According to DFT-PBEsol, CaSeO₃ (calcium selenite) [#14] (under biaxial strain of +0.75% in the (010) plane) has an E_strain of 0.360 meV per atom and a half-trace of the in-plane stress tensor (compression negative) of 0.853 GPa.

According to PET-OMat-S (machine-learned potential), In₃Ga₂As₅ [#5] (under biaxial strain of +1.2% in the (100) plane) has an E_strain of 2.156 meV per atom and a half-trace of the in-plane stress tensor (compression negative) of 1.031 GPa.

According to DFT-PBEsol, Cd₆S₂SeTe₃ [#156] (under biaxial strain of -2.4% in the (101̄0) plane) has an E_strain of 7.715 meV per atom and a half-trace of the in-plane stress tensor (compression negative) of -1.661 GPa.

At the PET-MAD-S 1.6 (machine-learned potential) level, Zr₂Si (dizirconium silicide) [#62] (under biaxial strain of +2.4% in the (001) plane) shows an E_strain of 12.99 meV per atom and a half-trace of the in-plane stress tensor (compression negative) of 4.311 GPa.

At the DFT (r2SCAN) level, Bi₂S₃ (bismuth trisulfide) [#159] (under biaxial strain of +1.6% in the (0001) plane) shows an E_strain of 2.084 meV per atom and a half-trace of the in-plane stress tensor (compression negative) of 0.819 GPa.

According to PET-OMat-S (machine-learned potential), LaRhPdSbAs [#129] (under biaxial strain of -3% in the (001) plane) has an E_strain of 16.63 meV per atom and a half-trace of the in-plane stress tensor (compression negative) of -4.261 GPa.

At the r2SCAN+D3(BJ) level, nevskite (bismuth monoselenide) (under +1.5% shear between [112̄0] and [0001]) shows an E_strain of 0.414 meV per atom and a shear stress τ of 0.313 GPa.

At the PET-OMAD-S (machine-learned potential) level, Si₅C [#10] (under biaxial strain of -0.75% in the (001) plane) shows an E_strain of 1.356 meV per atom and a half-trace of the in-plane stress tensor (compression negative) of -1.782 GPa.